First-principles data

With r2SCAN meta-GGA, we obtain for Au4 O4 Si1 [P42/n] a density of 10.96 g/cm³, an energy above competing phases of 215 meV/atom and a cohesive energy of 4.15 eV/atom.